Simulation summary

Ba₃GeO₅ (R3m) by HSE06 → computed VBM–CBM gap 4.10 eV
WRh₂Ir (Ama2) by r2SCAN → imaginary part of the interband dielectric function at 0.5 eV 61, imaginary part of the interband dielectric function at 0.75 eV 46, imaginary part of the interband dielectric function at 1 eV 36, imaginary part of the interband dielectric function at 1.25 eV 31, imaginary part of the interband dielectric function at 1.5 eV 32, imaginary part of the interband dielectric function at 2 eV 43
CaPt4P6 (C2/c) by r2SCAN shifted to the HSE06 gap → index of refraction at 589 nm almost perpendicular to the ab-plane 4.49, RI at 589 nm (vibration direction 6° from a) 4.49, refractive index for 589 nm light polarised parallel to the b-axis 4.62
LaYTeS (R3m) by r2SCAN+rVV10 → D(EF) with spin-orbit interaction 0.13 per eV per atom
TlPdIO₆ (P312) by r2SCAN → ΔE_hull 61 meV per atom, cohesion energy 3.19 eV/atom, calculated density 6.14 g cm⁻³, formation energy with SOC -0.439 eV/atom
YPd7Si2 (I4/mmm) by r2SCAN → Fermi-level DOS projected onto Y 4d orbitals (per eV per Y atom) 0.26, Fermi-level DOS projected onto Pd 4d orbitals (per eV per Pd atom) 0.13, Fermi-level DOS projected onto Si 3p orbitals (per eV per Si atom) 0.32
Ni₂CuIn (Pmmn) by r2SCAN → width of the photon-energy range with hyperbolic dispersion 0.00 eV, average interband dielectric loss factor ε″ over the 800–2500 nm band 24
Rb₂Ge₃Br₈ (C2/m) by r2SCAN+rVV10 → E(VB) − E(VB−1) 0.00 eV